{"compound": "SrGe2I6", "system": "neutral point defect V_I (next to 3 Ge) in a sheet, 27-atom supercell, elemental reference states", "method": "HSE06", "remark": "doubtful: it includes the strain energy of another functional's geometry", "defect formation enthalpy ΔH_f [eV]": 2.37}
{"compound": "HfAuZn4", "space_group": "P6/mmm", "system": "neutral Au vacancy, 36-atom cell", "method": "HSEsol", "DOS near E_F (about ±0.4 eV) [states/eV per atom]": 0.306}
{"compound": "GdMnSi", "space_group": "P4/nmm", "system": "neutral point defect V_Gd, cell size N_atoms = 24", "method": "PBEsol", "DOS near E_F (about ±0.4 eV) [states/eV per atom]": 0.909, "near-E_F spin polarization [%]": -21.90, "net spin magnetic moment per cell [μ_B]": 65.16, "maximum local spin moment [μ_B]": 7.096}
{"compound": "CaAu7", "space_group": "Fm-3m", "system": "neutral point defect Ca_Au (next to 10 Au and 2 Ca), supercell of 32 atoms, under calcium-rich conditions", "method": "HSE06", "remark": "doubtful: it includes the strain energy of another functional's geometry", "defect formation enthalpy ΔH_f [eV]": -1.13}